Calculated properties

formula	space group	system	method	work function [eV]
ScNi$_2$P$_2$	I4/mmm, No. 139	(1 0 0) surface plane, 5.6-Å-thick slab	r2SCAN+rVV10	4.42
Y$_2$InP	R$\bar{3}$m, No. 166	(11$\bar{2}$0) surface plane, 5.8-Å-thick slab	HSE06	3.17
CaNiAl	Pbcm, No. 57	(0 1 0) surface plane, 7.5-Å-thick slab	LDA	3.05
Co$_5$Al	P$\bar{6}$2m, No. 189	(10$\bar{1}$0) surface plane, 11.2-Å-thick slab	r2SCAN	4.49
Mg2Pd2In3	C2/m	(100) surface, 4.6 Å film	r2SCAN	3.91
Zr$_6$SnBi$_2$	P$\bar{6}$2m, No. 189	(10$\bar{1}$0) surface plane, 20.0-Å-thick slab	PBEsol	3.73
Mg$_2$PdBi	P4/mmm, No. 123	(1 1 0) surface plane, 9.3-Å-thick slab	r2SCAN	4.04
LaYInGa	F$\bar{4}$3m, No. 216	(1 1 0) surface plane, 5.3-Å-thick slab	rMS-RPBEl	2.92
Sc$_2$ZrAl$_6$	P6/mmm, No. 191	(10$\bar{1}$0) surface plane, 6.6-Å-thick slab	SG4	4.18
Lu3Ru2Ge3	Cmcm	(110) surface, 7.8 Å film	r2SCAN	3.60
Au4CuGa	-	(010) film, about 11 Å thick ({001} on the underlying tetragonal axes)	HSEsol	5.03
MnAl$_3$	P4$_2$/mnm, No. 136	(1 0 0) surface plane, 6.2-Å-thick slab	r2SCAN	4.04
Hf$_2$GaC	P6$_3$/mmc, No. 194	(11$\bar{2}$0) surface plane, 6.5-Å-thick slab	HSE06	3.26
CaAgCuSi$_2$	I$\bar{4}$m2, No. 119	(1 0 0) surface plane, 8.2-Å-thick slab	SCAN+rVV10	4.04
fluorite-type PtSn$_2$	Fm$\bar{3}$m, No. 225	(3 1 1) surface plane, 7.8-Å-thick slab	r2SCAN	4.58
Np	Pnma, No. 62	(0 0 1) surface plane, 5.9-Å-thick slab	r2SCAN	2.81